First-principles data

Task: estimate the r2SCAN molecular dynamics result for the recoil ejection of MoF from the surface of F-modified Mo(110) (7.2 F nm⁻² added to the bare surface) (9.206 eV outward recoil normal to the surface applied to all of MoF including shared ligands, one trajectory, 10 Mo-Mo, 1 Mo-F, 2 F-Mo bonds to the surface, Mo 1.40 Å below the highest atom, A = 0.84 nm², T = 0 K).
Answer: Δz(MoF, t = 14.59 fs) 0.55 Å, Δz(MoF, t = 30.01 fs) 1.06 Å, Δz(MoF, t = 47.19 fs) 1.55 Å, Δz(MoF, t = 65.82 fs) 2.01 Å, Δz(MoF, t = 90.7 fs) 2.52 Å and Δz(MoF, t = 120.12 fs) 3.01 Å